[r²SCAN] orthorhombic Ga₅Ag₈Mg₃ (space group Cmmm, no. 65): formation energy from the elements = -0.05 eV/atom
[PBE] monoclinic Sn₄Y₄Li (space group P2₁/c, no. 14): cell volume per atom = 27.1 Å³ per atom
[r²SCAN] Pd2ClF3 (space group P-1): maximum local moment m_max = 1.30 Bohr magnetons, magnetisation μ0M = 0.00 T, energy of the lowest non-ferromagnetic order relative to the ferromagnetic state = -115 meV per magnetic atom
[r²SCAN] MgRh3 (space group Imm2): formation energy from the elements = -0.27 eV/atom
[HSEsol] tetragonal PdK₂Cl₅ (space group P4/mmm, no. 123): cell volume per atom = 28.2 Å³ per atom
[r2SCAN+U] cubic TiFeSr₂O₆ (space group Fm-3m, no. 225): maximum local moment m_max = 3.55 Bohr magnetons, magnetisation μ0M = 0.00 T, modulus of the electron spin polarization P(EF) = 0.0 %, energy of the lowest non-ferromagnetic order relative to the ferromagnetic state = -16 meV per magnetic atom
[r²SCAN] tetragonal Cr₂ZrH₄ (space group I4₁/a, no. 88): maximum local moment m_max = 2.52 Bohr magnetons, magnetisation μ0M = 0.00 T, modulus of the electron spin polarization P(EF) = 0.0 %, energy of the lowest non-ferromagnetic order relative to the ferromagnetic state = -279 meV per magnetic atom
[r²SCAN] EuGeO3 (space group Pm-3m): cell volume per atom = 11.3 Å³ per atom